Computed values

ScNbO4 [I41/a] by DFT (PBEsol) => electron effective mass 1.77 electron masses
trigonal Cd1 Cl6 Rb1 Y1 [P312] by PET-MAD-S 1.6 (machine-learned potential) => elastic constant C44 7.11 GPa, highest zone-centre vibration of the computed cell 260.7 cm⁻¹, Poisson's ratio (Hill average) 0.316, longitudinal speed of sound in a polycrystal 2.865 km/s, transverse speed of sound in a polycrystal 1.487 km/s, elastic Debye temperature 154.5 K
Na2TeCl4I2 [I4/m] by DFT (PBEsol) => formation energy -1.06 eV per atom
half-Heusler TiRhSb [F4̄3m] by DFT (LDA) => Poisson's ratio (Hill average) 0.335, longitudinal speed of sound in a polycrystal 5.480 km/s, transverse speed of sound in a polycrystal 2.727 km/s, elastic Debye temperature 346.4 K
cubic Cu1 Ga1 La1 Sc1 [F4̄3m] by PET-MAD-S 1.6 (machine-learned potential) => volume 21.9 Å³ per atom
monoclinic Bi3 La3 Se1 Te2 Y3 [Cm], at 1 GPa by PET-MAD-S 1.6 (machine-learned potential) (remark: without LO-TO splitting) => highest zone-center phonon 151 cm⁻¹
tetragonal Al2 Cu1 Ta1 [P4/mmm] by DFT (PBEsol) => elastic constant C13 98.66 GPa, elastic constant C33 258.5 GPa, elastic constant C44 101.6 GPa, Poisson's ratio (Hill average) 0.247, longitudinal speed of sound in a polycrystal 5.717 km/s, transverse speed of sound in a polycrystal 3.313 km/s
MgZn4S3Se2 [R3m] by optB88-vdW+U => theoretical band gap 1.67 eV